Calculated properties

crystal  space group  system  theory  lowest of the three local vibrational mode energies of Cl (host atoms fixed) [meV]  intermediate ħω of the three localized Cl modes in a rigid host lattice [meV]  vibrational quantum hν of Cl in a rigid host (stiffest of three modes) [meV]
tantalum disilicide (TaSi2)  P6222, hexagonal  Cl_{i} diffusion, highest TS for 3D diffusion, Cl coordination: 5 Ta + 6 Si, off-lattice host Si  r2SCAN meta-GGA  24  28  38